Compound  Space group  Method  Result
intermetallic MgHfZrIn  P4/nmm  DFT (r2SCAN)  electron occupation of the 5d subshell per hafnium atom 3.0; centre of gravity of the occupied Hf 5d states with respect to the Fermi energy -1.59 eV; electron occupation of the 4d subshell per zirconium atom 3.4; centre of gravity of the occupied Zr 4d states with respect to the Fermi energy -1.44 eV; electron occupation of the 5s subshell per indium atom 1.2; centre of gravity of the occupied In 5s states with respect to the Fermi energy -6.30 eV
intermetallic Hf₂RhPd₅  Pbam  DFT (r2SCAN)  spectral reflectance R(λ) at 450 nm 62 %; spectral reflectance R(λ) at 550 nm 59 %; spectral reflectance R(λ) at 633 nm 55 %; spectral reflectance R(λ) at 650 nm 54 %
CsRbAg₂HfSe₄  P2  r²SCAN+rVV10  calculated band gap 2.2 eV
ScMgAu  P-62m  DFT (r2SCAN)  average volume per atom 20 A^3/atom